DFT results

Calculations on InTiRh2 [P4/mmm, tetragonal] with r2SCAN yield a bulk modulus B of 191 GPa.